First-principles data

1. A15 tungsten, Li_W (12-fold site), 1 in 32: DFT-LDA (remark: doubtful) substitution energy 1.83 eV
2. vanadium molybdenum antimonide V3Mo3Sb2 (space group R32), (10-10) facet, 4.1 Å film: DFT-LDA electronic DOS in a window of about ±0.2 eV centered on the Fermi energy 0.886 states/eV per atom
3. SrSn2Te3 (space group Pmc21), neutral Ar interstitial, 24-atom cell, from the pure elements: r2SCAN meta-GGA formation energy 2.17 eV
4. NbPt2SeS2Te3 (space group Cm): vdW-DF2 electronic DOS in a window of about ±0.4 eV centered on the Fermi energy 0.542 states/eV per atom
5. In3Al2N2P3 (space group Imm2), (100) facet, 7.5 Å film: r2SCAN meta-GGA surface energy 0.83 J/m2
6. aluminum molybdenum oxide Al2MoO6 (space group P42/mnm), (001) facet, 4.3 Å film: r2SCAN-L ionization potential 5.76 eV
7. Pd8Zn2Se (space group P4/mmm), Br substituting for Se, 1 in 4: GGA-PBEsol substitution energy 1.52 eV
8. V2MnPd8 (space group C2/m), (100) surface, 13.2 Å film: r2SCAN meta-GGA nearest-neighbor distance averaged over all atoms 2.626 Å, slab thickness between the outermost nuclei 12.16 Å, smallest interatomic separation 2.536 Å